First-principles data

SnPTe3 (C2/m) by optB88-vdW -> mean atomic volume 35.0 A^3/atom
Nb₂O₈TaTi (Pm) by DFT (PBEsol) -> mean atomic volume 11.4 A^3/atom